Simulation summary

amorphous 1:3:2 indium-gallium-zinc oxide, O atom (bonded to 2 Ga and 1 Zn; 3.36 Å from the defect) at an O vacancy (charge 0; the missing O was bonded to 1 In, 2 Ga and 1 Zn; nearest metals In at 1.6 Å, Ga at 2.0 Å, Zn at 2.1 Å, Ga at 2.2 Å and Zn at 3.6 Å) / HSE06 on r²SCAN geometries (remark: such values missed their lab check; a learned potential made the glass) / quadrupole coupling C_Q of ¹⁷O 3.81 MHz
amorphous In-Ga-O with In:Ga = 3:1, O atom (bonded to 3 In and 1 Ga; 3.71 Å from the defect) at interstitial H (charge -1; as a hydroxyl; nearest metals In at 2.6 Å, In at 2.6 Å, In at 3.0 Å, In at 3.0 Å and Ga at 3.2 Å) / LAK on r²SCAN geometries (remark: such values missed their lab check; a learned potential made the glass; it may ionize in a larger cell; metals trap two of the electrons, and in HSE06 such forms are almost never as stable as charge +1; includes a lasting rearrangement of the glass) / quadrupole coupling C_Q of ¹⁷O 1.37 MHz
amorphous InGaZnO4 of low density (4.75 g/cm³), O atom (bonded to 1 In, 1 Ga and 1 Zn; 2.98 Å from the defect) at an O vacancy (charge +2; the missing O was bonded to 2 In and 1 Ga; nearest metals Ga at 2.1 Å, In at 2.3 Å, In at 3.2 Å, In at 3.2 Å and Zn at 4.0 Å) / HSE06 on r²SCAN geometries (remark: such values missed their lab check; a learned potential made the glass; includes a lasting rearrangement of the glass) / quadrupole coupling C_Q of ¹⁷O 5.87 MHz
amorphous In-Zn oxide (In:Zn = 2:1), O atom (bonded to 4 In; 2.88 Å from the defect) at an O vacancy holding one H (charge -1; as H on metal; the missing O was bonded to 2 In and 2 Zn; nearest metals Zn at 1.8 Å, In at 1.8 Å, Zn at 2.3 Å, In at 2.3 Å and Zn at 3.3 Å) / r2SCAN (remark: such values missed their lab check; a learned potential made the glass; the structure isn't a minimum in HSE06; it may ionize in a larger cell; metals trap two of the electrons, and in HSE06 such forms are almost never as stable as charge +1) / quadrupole coupling C_Q of ¹⁷O 2.38 MHz / field-gradient asymmetry η 0.22
amorphous 2:1:3 indium-gallium-zinc oxide, O atom (bonded to 2 In and 2 Zn; 3.46 Å from the defect) at an O vacancy holding one H (charge -1; as H on metal; the missing O was bonded to 2 In and 2 Zn; nearest metals Zn at 1.7 Å, In at 1.8 Å, Zn at 2.0 Å, In at 2.4 Å and In at 3.5 Å) / r2SCAN (remark: such values missed their lab check; a learned potential made the glass; it may ionize in a larger cell; metals trap two of the electrons, and in HSE06 such forms are almost never as stable as charge +1) / quadrupole coupling C_Q of ¹⁷O -0.84 MHz / field-gradient asymmetry η 0.66
amorphous 3:2:1 indium-gallium-zinc oxide, O atom (bonded to 2 In and 2 Zn; to 2 In, 1 Ga and 2 Zn without the defect; 3.25 Å from the defect) at interstitial H (charge -1; as H on metal; nearest metals Zn at 1.8 Å, In at 1.8 Å, In at 2.7 Å, Zn at 3.3 Å and Zn at 3.3 Å) / r2SCAN (remark: such values missed their lab check; a learned potential made the glass; usually not the lowest form at this charge) / quadrupole coupling C_Q of ¹⁷O 1.63 MHz / field-gradient asymmetry η 0.83
amorphous Ga-Zn-O with Ga:Zn = 5:1, O atom (bonded to 2 Ga and 1 Zn; 2.54 Å from the defect) at interstitial H (charge -1; as H on metal; nearest metals Zn at 1.7 Å, Ga at 1.7 Å, Zn at 2.8 Å, Ga at 3.1 Å and Ga at 3.1 Å) / HSE06 on r²SCAN geometries (remark: such values missed their lab check; a learned potential made the glass; usually not the lowest form at this charge) / quadrupole coupling C_Q of ¹⁷O 5.60 MHz
amorphous In-Zn oxide (In:Zn = 1:2), O atom (neighbours Zn at 1.89 Å (which has 4 O), Zn at 1.90 Å (4 O), In at 2.19 Å (5 O); 3.12 Å from the defect) at an O vacancy (charge 0; the missing O was bonded to 2 In and 2 Zn; nearest metals Zn at 1.5 Å, Zn at 1.6 Å, In at 2.3 Å, In at 2.6 Å and Zn at 2.9 Å) / HSE06 on r²SCAN geometries (remark: such values missed their lab check; a learned potential made the glass) / quadrupole coupling C_Q of ¹⁷O 3.94 MHz / field-gradient asymmetry η 0.01
amorphous In-Ga-O with In:Ga = 2:1, O atom (bonded to 1 In and 2 Ga; 2.67 Å from the defect) at two interstitial H from a split H2 (charge 0; as one H on metal and a hydroxyl; the metals nearest to either H are In at 1.7 Å, Ga at 2.5 Å, In at 2.7 Å, In at 2.8 Å and In at 3.0 Å) / r2SCAN (remark: such values missed their lab check; a learned potential made the glass) / quadrupole coupling C_Q of ¹⁷O 5.49 MHz / field-gradient asymmetry η 0.61
amorphous Ga-Zn-O with Ga:Zn = 2:1, O atom (bonded to 3 Ga; 2.57 Å from the defect) at interstitial H (charge -1; as H on metal; nearest metals Ga at 1.5 Å, Ga at 2.5 Å, Ga at 2.8 Å, Ga at 3.0 Å and Ga at 3.1 Å) / r2SCAN (remark: such values missed their lab check; a learned potential made the glass; usually not the lowest form at this charge) / quadrupole coupling C_Q of ¹⁷O 5.59 MHz / field-gradient asymmetry η 0.59
amorphous 1:4:1 indium-gallium-zinc oxide, O atom (bonded to 1 In and 2 Ga; 3.23 Å from the defect) at an O vacancy (charge +2; the missing O was bonded to 2 Ga and 1 Zn; nearest metals Ga at 2.2 Å, Zn at 2.5 Å, Ga at 2.9 Å, Ga at 3.0 Å and Ga at 3.2 Å) / r2SCAN (remark: such values missed their lab check; a learned potential made the glass; includes a lasting rearrangement of the glass; the sign means little, as η is near 1) / quadrupole coupling C_Q of ¹⁷O -3.41 MHz / field-gradient asymmetry η 0.98
amorphous 2:3:1 indium-gallium-zinc oxide, O atom (bonded to 1 In, 1 Ga and 2 Zn; 2.98 Å from the defect) at an O vacancy holding two H (charge 0; as two H on metals; the missing O was bonded to 1 In, 2 Ga and 1 Zn; nearest metals Ga at 2.0 Å, Ga at 2.2 Å, In at 2.3 Å, Zn at 2.8 Å and Ga at 3.4 Å) / r2SCAN (remark: such values missed their lab check; a learned potential made the glass) / quadrupole coupling C_Q of ¹⁷O -1.13 MHz / field-gradient asymmetry η 0.85
non-crystalline Ga₂O₃, O atom (bonded to 3 Ga; 3.59 Å from the defect) at an O vacancy holding one H (charge +1; as H on metal; the missing O was bonded to 3 Ga; nearest metals Ga at 1.8 Å, Ga at 2.1 Å, Ga at 2.4 Å, Ga at 3.2 Å and Ga at 3.5 Å) / HSE06 on r²SCAN geometries (remark: such values missed their lab check; a learned potential made the glass) / quadrupole coupling C_Q of ¹⁷O 5.85 MHz
amorphous In-Ga-Zn oxide (In:Ga:Zn = 1:3:6), O atom (bonded to 4 Zn at 1.93 to 2.04 Å) (the higher in coupling of 2 such), defect-free, quenched sample 6 / HSE06 on r²SCAN geometries (remark: such values missed their lab check; a learned potential made the glass) / quadrupole coupling C_Q of ¹⁷O 2.08 MHz
amorphous 1:2:1 indium-gallium-zinc oxide, O atom (bonded to 1 Ga and 2 Zn; 2.86 Å from the defect) at an O vacancy holding one H (charge -1; as H on metal; the missing O was bonded to 1 In and 2 Ga; nearest metals Ga at 1.9 Å, Ga at 1.9 Å, Zn at 3.0 Å, Ga at 3.1 Å and Ga at 3.2 Å) / r2SCAN (remark: such values missed their lab check; a learned potential made the glass; it may ionize in a larger cell; metals trap two of the electrons, and in HSE06 such forms are almost never as stable as charge +1; includes a lasting rearrangement of the glass) / quadrupole coupling C_Q of ¹⁷O 5.58 MHz / field-gradient asymmetry η 0.43
amorphous Ga-Zn-O with Ga:Zn = 1:5, O atom (bonded to 4 Zn; 3.09 Å from the defect) at an O vacancy (charge 0; the missing O was bonded to 4 Zn; nearest metals Zn at 1.6 Å, Zn at 1.7 Å, Zn at 1.7 Å, Zn at 2.0 Å and Zn at 3.1 Å) / LAK on r²SCAN geometries (remark: such values missed their lab check; a learned potential made the glass) / quadrupole coupling C_Q of ¹⁷O 1.53 MHz